First-principles data

Calculations on Zr2Ru3OsSi2 (R3m) with DFT-r2SCAN yield a density of 10.26 g/cm³, an energy above competing phases of 62 meV/atom and a cohesive energy of 6.68 eV/atom.
With DFT-r2SCAN, we obtain for SrLa12Sn2TcO24 (P1) a density of 5.89 g/cm³, an energy above competing phases of 60 meV/atom and a cohesive energy of 6.49 eV/atom.
Calculations on CaMg2F6 (P-31m) with DFT-r2SCAN yield a density of 3.00 g/cm³, an energy above competing phases of 25 meV/atom and a cohesive energy of 5.14 eV/atom.
Calculations on Ag2MnTeO6 (P6322) with r2SCAN+U+rVV10 yield a density of 6.56 g/cm³ and an energy above competing phases of -33 meV/atom.
With DFT-r2SCAN, we obtain for spinel magnesium orthogermanate a density of 4.39 g/cm³, an energy above competing phases of -18 meV/atom and a cohesive energy of 5.23 eV/atom. As measured, it has a density of 4.389 g/cm³ (spinel, single crystal, 298 K).
Calculations on Pt2CuB (P63/mmc) with DFT-r2SCAN yield a density of 15.21 g/cm³, an energy above competing phases of 109 meV/atom, a cohesive energy of 5.49 eV/atom and a states at Fermi level of 0.48 per eV per atom.
Calculations on Sc3SbTe (Pnma) with DFT-PBEsol yield a density of 5.45 g/cm³, an energy above competing phases of 55 meV/atom and a states at Fermi level of 0.89 per eV per atom.
Calculations on Lu2Y5Ni2 (C2/c) with r2SCAN+rVV10 yield a density of 6.39 g/cm³, an energy above competing phases of 15 meV/atom, a cohesive energy of 4.70 eV/atom and a states at Fermi level of 0.92 per eV per atom.